Within r2SCAN+rVV10, orthorhombic BaBr2 is found to have a net magnetization of 0.0 μ_B/atom.